DFT results

Task: estimate the DFT (r2SCAN) result for ordered In0.5Al0.5O (R-3m, #166) (T = 600 K) (remark: These force constants put the top of the spectrum at 704 cm⁻¹, where frozen waves give 798, so the fit is doubtful; metallic, and in good metals electrons carry most of the heat; the lattice part leaves out scattering by electrons, so may be too high).
Answer: lattice thermal conductivity (a) 18 W/(m K), lattice thermal conductivity (b) 18 W/(m K) and lattice thermal conductivity (c) 9.8 W/(m K)

Q: What does r2SCAN+rVV10 give for BiInS (C2/m, #12) (T = 300 K)?
A: The frequency below which heat is carried in 100 nm grains (50%) is 34 cm-1 and the frequency below which heat is carried in 100 nm grains (90%) is 93 cm-1.

Task: estimate the HSE06 + SOC result for mobile electrons in KAlH4P4O14 (P-1, #2).
Answer: Seebeck coefficient at 300 K (doping 1e+18 per cm³) -409 μV/K, Seebeck coefficient at 300 K (doping 1e+19 per cm³) -218 μV/K and Seebeck coefficient at 300 K (doping 1e+20 per cm³) -71 μV/K

Task: estimate the r2SCAN and r2SCAN+rVV10 result for NH4BeF3 (P2_1/c, #14) (remark: has imaginary modes).
Answer: highest polar longitudinal frequency 3519 cm-1

Task: estimate the DFT (r2SCAN) result for CaHf(BO3)2 (R-3).
Answer: rms displacement along one axis at 0 K (Ca) 0.048 Å, rms displacement along one axis at 0 K (Hf) 0.029 Å, rms displacement along one axis at 0 K (B) 0.052 Å and rms displacement along one axis at 0 K (O) 0.056 Å

Task: estimate the r2SCAN + SOC result for mobile electrons in Cu2InAlSe4 (I-42m, #121) (remark: The undoped crystal's own electrons and holes change the coefficient by 10 μV/K or more up to 10¹⁸ per cm³ at 600 K and up to 10¹⁹ at 900 K, and the second set's often at heavier doping and lower temperature too. Those values hang on the gap, and on giving electrons and holes the same relaxation time. r2SCAN usually makes a gap too narrow. HSE06 gives these bands a gap of 1.14 eV).
Answer: highest power factor over relaxation time (with a coefficient of at least 100 microvolt per K, 300 K) 1.1 ×10¹⁰ W/(m K² s), highest power factor over relaxation time (with a coefficient of at least 100 microvolt per K, 600 K) 3.3 ×10¹⁰ W/(m K² s) and highest power factor over relaxation time (with a coefficient of at least 100 microvolt per K, 900 K) 14 ×10¹⁰ W/(m K² s)

Q: What does DFT (r2SCAN) give for Nd3FeGaS7 (P6_3, #173)?
A: The percent change of axes for 1 percent of volume (a) is 0.30 and the percent change of axes for 1 percent of volume (c) is 0.40.

Task: estimate the r2SCAN + SOC result for holes in YBi(AsO4)2 (I-4m2).
Answer: highest power factor over relaxation time (300 K) 15 ×10¹⁰ W/(m K² s), highest power factor over relaxation time (600 K) 30 ×10¹⁰ W/(m K² s) and highest power factor over relaxation time (900 K) 43 ×10¹⁰ W/(m K² s)

Task: estimate the r2SCAN+U result for AgCuFe2O4 (P-6m2) (at 600 K).
Answer: lattice thermal conductivity within one 100 nm grain (a) 5.2 W/(m K), lattice thermal conductivity within one 100 nm grain (b) 5.2 W/(m K) and lattice thermal conductivity within one 100 nm grain (c) 6.9 W/(m K)

Q: What does r2SCAN+U give for BaSm2NiO5 (Immm, #71) (T = 300 K)?
A: The frequency below which heat is carried (50%) is 66 cm-1 and the frequency below which heat is carried (90%) is 280 cm-1.

Q: What does r2SCAN + SOC give for NiP (Pbca, #61) (remark: The undoped crystal's own electrons and holes change the coefficient by 10 μV/K or more up to 10²¹ per cm³ at 300 K, up to 10²¹ at 600 K and up to 10²¹ at 900 K, and the second set's often at heavier doping and lower temperature too. Those values, of which some even have their sign reversed, hang on the overlap, and on giving electrons and holes the same relaxation time. r2SCAN can close a real gap. HSE06 gives these bands no gap)?
A: The undoped Seebeck coefficient (300 K) is -4 μV/K, the undoped Seebeck coefficient (600 K) is -9 μV/K and the undoped Seebeck coefficient (900 K) is -12 μV/K.

Q: What does DFT (r2SCAN) give for LiAlAs2O7 (C2, #5) (remark: signs depend on the cell's orientation)?
A: The Pockels coefficient (r61) is -2.85 pm/V, the Pockels coefficient (r63) is 2.50 pm/V, the Pockels coefficient (r32) is -0.95 pm/V, the Pockels coefficient (r41) is 0.93 pm/V, the Pockels coefficient (r12) is -0.61 pm/V and the Pockels coefficient (r43) is -0.25 pm/V.